compound	space group	system	theory	remark	result
gaseous SiH2FBr	-	name: bromofluorosilane	ωB97M-V//ωB97X-D3(BJ)	-	change in the cation's energy on relaxing from the neutral's geometry -0.29 eV
YPd	Cmcm	-	r2SCAN + spin-orbit coupling	not checked against measurements	ballistic conductance per area (across the (111) plane) 0.662 ×10¹⁵ S/m²; ballistic conductance per area (mean over all planes) 0.595 ×10¹⁵ S/m²
glassy InGaZnO4	-	O atom (of a hydroxyl; neighbours Ga at 1.95 Å (which has 4 O), In at 2.31 Å (5 O), In at 2.37 Å (5 O); H at 0.983 Å; 0.98 Å from the defect) at interstitial H (charge +1; as a hydroxyl; nearest metals Ga at 2.4 Å, Ga at 2.6 Å, In at 2.7 Å, In at 2.8 Å and In at 2.8 Å), 1 eV broadening, energy scale calibrated to ZnO's measured peak	LAK with a full core hole on r2SCAN geometries	such values missed their lab check; a learned potential made the glass	onset of the O K-edge absorption (where the cross-section reaches 0.25 Mb) 533.71 eV; centroid of the O K-edge absorption (over 528 to 548 eV) 539.45 eV; peak energy of the O K-edge absorption (1st of 2 peaks) 538.6 eV; peak energy of the O K-edge absorption (2nd of 2 peaks) 545.0 eV
gas-phase ion-pair formation e⁻ + c-C3F6O → C2F3O⁺ (SMILES F[C]1OC1(F)F) (rearranged) + CF3⁻ + e⁻	-	parent molecule: hexafluoropropylene oxide	r2SCAN-D4//ωB97X-D3(BJ)	not checked against measurements	thermochemical threshold energy at 0 K 10.33 eV